With GFN1-xTB (tight binding), we obtain for InAl5As6 (space group P3m1) a volume of 22 Å3/atom.

Calculations on trigonal HgSiNSb (space group P3m1, No. 156) with MACE-MPA-0 (machine-learned potential) (remark: without LO-TO splitting) yield a maximum zone-center phonon frequency (no LO-TO splitting) of 732 cm⁻¹.

With PBE0@PBE, we obtain for trigonal KTlI2 (space group P-3m1, No. 164) a calculated bandgap energy of 4.3 eV.

Calculations on tetragonal NaPb (space group P4/mmm, No. 123) with AM05 (remark: doubtful) yield a mean Fermi speed of 9.787 10⁵ m/s.

Calculations on rhombohedral GaBN2 (space group R3m, No. 160) with LDA (VWN) yield a CBM effective mass of 0.44 m₀.

With PBEsol, we obtain for LiSbS2 (space group I41/amd) (at 4 GPa) an enthalpy with the Pmmm phase taken as zero of -327.3 meV per atom.

Calculations on KScBr4 (space group Cmmm) with PBEsol yield a calculated direct band gap of 2.371 eV.

Calculations on gamma-copper(I) chloride (-0.75% biaxial strain in the (110) plane) with PBEsol yield a strain energy of 0.295 meV per atom and an avg. in-plane stress (+ = tension) of -0.319 GPa.

Calculations on FeNiO2 (space group P3m1) (-3.6% biaxial strain in the (0001) plane, other dimensions held) with PBE (remark: doubtful) yield a total magnetic moment per atom of 1.3 Bohr magnetons per atom.

Calculations on hexagonal TaSiC2 (space group P63mc, No. 186) with PET-OMat-S (machine-learned potential) yield a volume of 12 Å3/atom.

Calculations on monoclinic BiSbSeTe2 (space group C2/m, No. 12) (C2/m order with 67% unlike pairs) with PBE+D3(BJ) yield a mass density of 7.217 g/cm^3, a mean distance to the closest neighbouring atom of 2.997 Å, a length of lattice vector a of 19.80 Å, a lattice parameter b of 4.236 Å, a c lattice constant of 7.351 Å and a β angle of the conventional unit cell of 97.03 degrees.

With PET-MAD-S 1.6 (machine-learned potential), we obtain for monoclinic WMo2N3 (space group C2/m, No. 12) (+5.4% shear strain between [100] and [010]) a strain energy of 20.19 meV per atom and a stress in shear of 12.32 GPa.

Calculations on rhombohedral BaPb3S2Se2 (space group R-3m, No. 166) with WC yield a CBM effective mass of 0.19 m₀.

Calculations on tetragonal Mg2GeSiN4 (space group I-4, No. 82) (at 10 GPa) with PBEsol yield a frequency of the lowest Γ-point optical mode (negative values denote imaginary frequencies) of 272.6 cm⁻¹, a one-third of the trace of the high-frequency dielectric tensor of 4.663, a long-wavelength refractive index n_∞ averaged over polarisation directions of 2.159 and an optical anisotropy Δn (n_e − n_o) of 0.086.

In the lab, Ir (Fm-3m) shows a C44 of 256 GPa (single crystal, 300 K). With WC, we obtain for face-centered cubic iridium a C44 of 278.0 GPa.

With SevenNet-l3i5 (machine-learned potential), we obtain for rhombohedral Mg2GeCuO4 (space group R3m, No. 160) a volume of 11 Å3/atom.

Calculations on hexagonal LuLaRu6Si4 (space group P6/mmm, No. 191) (at 4.5 GPa) with r2SCAN yield a length of lattice vector a of 5.526 Å, a c lattice constant of 7.189 Å, a mass density of 9.018 g/cm^3, a mean distance to the closest neighbouring atom of 2.525 Å, a min. Lu–1NN distance of 3.191 Å and a maximum distance from Lu to its first-shell neighbors of 3.595 Å.

Calculations on monoclinic MnFe2CoB2 (space group Cm, No. 8) (+0.8% biaxial strain in the (001) plane) with r2SCAN yield a density of states within about 0.2 eV of the Fermi energy of 0.494 states/eV per atom, a spin polarization near the Fermi level of -52.39 % and a highest spin magnetic moment among all atomic sites of 2.825 μ_B.

Calculations on SnSi2Ge3 (space group I-4m2) (+1% biaxial strain in the (001) plane) with PBEsol yield a lattice strain Δd/d_0 of the (001) planes of -0.818 %.

Experimentally, ZrZn (Pm-3m) has a = 3.336 Å (CsCl type). With PBEsol, we obtain for CsCl-type ZrZn a mass density of 7.269 g/cm^3, a mean distance to the closest neighbouring atom of 2.854 Å, a length of lattice vector a of 3.295 Å and a Zr-site bond length averaged over the 8 nearest neighbours of 2.854 Å.

With rVV10, we obtain for tetragonal Ni11Ge2Te4 (space group P4mm, No. 99) (at 8 GPa) a length of lattice vector a of 3.665 Å, a c lattice constant of 18.61 Å, a mass density of 8.644 g/cm^3, a mean distance to the closest neighbouring atom of 2.498 Å, a min. Ni–1NN distance of 2.486 Å and a maximum distance from Ni to its first-shell neighbors of 2.638 Å.

With RPBE, we obtain for trigonal CsInMoWO8 (space group P3m1, No. 156) a calculated direct band gap of 4.103 eV.

Calculations on monoclinic Li2TaNbO6 (space group C2, No. 5) (-0.5% uniaxial strain along [001]) with PBEsol yield a strain energy of 0.208 meV per atom and an axial stress under uniaxial loading (tensile positive) of -0.539 GPa.

Calculations on orthorhombic TaSbO5 (space group Pmc21, No. 26) with PBEsol yield a calculated bandgap energy of 1.4 eV.

With PBE+D3(BJ), we obtain for trigonal Cd2Sb2Te5 (space group P-3m1, No. 164) (+1.5% uniaxial strain along [11-20]) (remark: doubtful) a c lattice constant of 16.53 Å.

With LAK, we obtain for Li2IBr (space group P4/mmm) a calculated bandgap energy of 5.4 eV.

With LDA, we obtain for a 2D form of tungsten ditelluride (WTe2) (-0.75% biaxial strain in its plane) an electron affinity of 3.6 eV.

Calculations on rhombohedral In8N7As (space group R3, No. 146) with PBEsol yield a volume of 15 Å3/atom.

In the lab, unstrained PdSb (B8_1, P63/mmc) shows a band gap of 0 eV (a metal, no gap). With PBEsol, we obtain for sudburyite (palladium antimonide) (space group P63/mmc, No. 194) (+1.5% biaxial strain in the (10-10) plane) a calculated bandgap energy of 0.0 eV.

Calculations on cubic ordered Mg0.75Cd0.25S (space group P-43m, No. 215) with PBEsol yield a CBM effective mass of 0.23 m₀.

Calculations on K2SrNiN6O12 (space group Fm-3) with PBEsol yield a highest spin magnetic moment among all atomic sites of 1.375 μ_B.

Calculations on monoclinic ordered Sn0.5Si0.5O2 (space group P21, No. 4) (at 5 GPa) with PBE (remark: doubtful: it relaxed to a cell whose proportions differ from the given one's by over 8%) yield a calculated bandgap energy of 2.1 eV.